At the rVV10 level, Fe1 Ni3 (P4/mmm, tetragonal) (on the lattice of FePt3) shows a density of states within about 0.4 eV of the Fermi level of 1.817 states/eV per atom, a spin polarisation near the Fermi level of -13.69 % and a largest spin moment on one atom of 3.293 μB. Experiment gives unstrained Fe1 Ni3 (Cu3Au type (L1_2), Pm-3m) an ordered moment of 2.97 μB (for Fe, 298 K, neutron diffraction and magnetization).

At the HSE06 level, Cd1 Hg1 Se2 Te4 Zn4 (C2, monoclinic) shows a formation energy of -0.60 eV per atom.